Computed values

compound	space group	system	functional	surface formation energy [J m⁻²]
RbKSe$_5$(010)	Cm, #8	21.0 Å film	PET-OMat-S (machine-learned potential)	0.2
CuCo2As2O8	P-1	(001) surface, 12.4 Å film	HSE06	0.4